First-principles data

HfVO4 in P2/c, No. 13, (010) slab, d_slab = 10.2 Å
functional: r2SCAN
magnetic moment per atom: 0.2 μ_B/atom

CaPd2Sn in P63/mmc, No. 194
functional: r2SCAN
formation energy: -0.8 eV per atom